Computed values

4H-silicon carbide, vacancy-As pair (VSi–AsSi), h and k Si sites, moment 3 μB for q = 0 and 2 μB for q = -1, metastable structure for q = -1 by DD-r²SCAN (remark: the same atoms are lower as another defect; the spin is unsure; from an extrapolated curve; such barriers missed their lab check, and real ones can be far lower) → classical barrier for electron capture at charge state 0 (configuration-coordinate diagram) 2.38 eV
InGaZnO4 in P2/m, vacancy of In, with its cations ordered, on the In site with 6 O neighbours at a mean 2.19 Å, net spin 1 μB at charge 0 and 2 μB at charge -1, in a metastable form at charge 0 by HISS (remark: may be a broken-symmetry spin state; one charge is never the lowest (negative U); the carrier's state changes on the way, so the curve is extrapolated; from an extrapolated curve; such barriers missed their lab check, and real ones can be far lower) → classical barrier for electron capture at charge state 0 (configuration-coordinate diagram) 0.30 eV
monoclinic hafnium oxide, H-S pair (H_i–S_O), O site, CN = 3 (Hf), d_avg = 2.08 Å, M = 0 μB (q = +3), 1 μB (q = +2) by DD-r²SCAN (remark: it has rearranged away from the named sites; a lower electronic state was found; one charge is never the lowest (negative U); the host also self-traps holes; such barriers missed their lab check, and real ones can be far lower) → classical hole capture barrier at charge +2 from the configuration coordinate diagram 0.00 eV, Marcus barrier for valence-band hole capture by the +2 charge state 0.00 eV
HfZrO4 in Pc, Al on Hf's site, net spin 1 μB at charge 0 and 0 μB at charge -1 by HSE06 (remark: the same atoms are lower as another defect; such barriers missed their lab check, and real ones can be far lower) → classical barrier for electron capture at charge state 0 (configuration-coordinate diagram) 1.74 eV
antiferrodistortive strontium titanate, substitutional Hg on the Ti site (HgTi), spin-polarized, total moment 0 μB at charge state 0 and 1 μB at charge state -1, not the lowest-energy structure but a metastable one at charge state 0 by HSE06 (remark: one charge is never the lowest (negative U); depends on the cell's size; may include a distortion of the host itself; such barriers missed their lab check, and real ones can be far lower) → classical barrier for electron capture at charge state 0 (configuration-coordinate diagram) 0.23 eV, activation barrier for capture of an electron at charge 0, Marcus model 0.32 eV, classical hole capture barrier at charge -1 from the configuration coordinate diagram 0.00 eV, Marcus barrier for valence-band hole capture by the -1 charge state 0.00 eV
germanium (Ge), Sb-P pair (SbGe–PGe), total magnetization (μB): 0 for q = +2, 1 for q = +1 by HSE06 (remark: one charge is never the lowest (negative U); the pair isn't bound at some charges; such barriers missed their lab check, and real ones can be far lower) → classical hole capture barrier at charge +1 from the configuration coordinate diagram 0.04 eV
silicon (Si), Al-Al pair (AlSi–AlSi), total magnetization (μB): 1 for q = -1, 0 for q = -2 by r2SCAN (remark: the pair isn't bound at some charges; one charge would lose its carrier to a band; such barriers missed their lab check, and real ones can be far lower) → classical barrier for electron capture at charge state -1 (configuration-coordinate diagram) 0.07 eV, activation barrier for capture of an electron at charge -1, Marcus model 0.07 eV, Marcus barrier for valence-band hole capture by the -2 charge state 0.67 eV
gallium nitride (GaN), Sc-P pair (ScGa–PN), total magnetization (μB): 1 for q = +1, 0 for q = 0 by r2SCAN (remark: the pair isn't bound at some charges; one charge would lose its carrier to a band; such barriers missed their lab check, and real ones can be far lower) → classical hole capture barrier at charge 0 from the configuration coordinate diagram 0.08 eV
β-silicon nitride in P6_3/m, H-Al pair (H_i–Al_Si), spin-polarized, total moment 0 μB at charge state 0 and 1 μB at charge state -1, not the lowest-energy structure but a metastable one at charge state -1 by r2SCAN (remark: one charge is never the lowest (negative U); one charge would lose its carrier to a band; from an extrapolated curve; such barriers missed their lab check, and real ones can be far lower) → classical barrier for electron capture at charge state 0 (configuration-coordinate diagram) 0.36 eV, activation barrier for capture of an electron at charge 0, Marcus model 0.39 eV, Marcus barrier for valence-band hole capture by the -1 charge state 2.03 eV
β-gallium oxide, vacancy on the Ga sublattice (VGa), 4-fold O-coordinated Ga site, mean distance 1.84 Å, total magnetic moment 1 μB for q = 0 and 2 μB for q = -1, metastable configuration for q = 0 by HSE06 (remark: one charge is never the lowest (negative U); may be a broken-symmetry spin state; the carrier's state changes on the way, so the curve is extrapolated; the carrier changes its orbital on the way; from an extrapolated curve; such barriers missed their lab check, and real ones can be far lower) → classical barrier for electron capture at charge state 0 (configuration-coordinate diagram) 0.42 eV
aluminum nitride (AlN), substitutional Mn on the Al site (MnAl), total magnetization (μB): 3 for q = +1, 4 for q = 0 by HSE06 (remark: from an extrapolated curve; such barriers missed their lab check, and real ones can be far lower) → classical hole capture barrier at charge 0 from the configuration coordinate diagram 0.14 eV
carbon (C) in Fd-3m, substitutional Au (AuC), total magnetization (μB): 1 for q = +2, 2 for q = +1 by HSE06 (remark: the spin is unsure; from an extrapolated curve; such barriers missed their lab check, and real ones can be far lower) → classical hole capture barrier at charge +1 from the configuration coordinate diagram 0.23 eV